Q: What does HSE06 ΔSCF on r2SCAN+rVV10 geometries give for a surface Hf atom (bonded to 4 O, and to N of the adsorbate; 0.8 Å below the adsorbate-free surface's top heavy atom) beside intact adsorbed HfCp(NMe2)3 on clean monoclinic HfO$_2$(001) surface (areal coverage of 0.95 per square nanometer) (remark: its lab check passed, but had no case like this; the surface is metastable, as it has a lower form; partly dissociated, with a bond stretched by over 18%; its calibration, in a metal, may not carry over; a bond of the surface opens; less sure, as electrons probably drifted into a level that the hole pulls down; less sure for a transition metal in a compound)?
A: The Hf 4f7/2 binding energy (referenced to the vacuum level of the adsorbate-free surface, calibrated to one measured line) is 22.03 eV.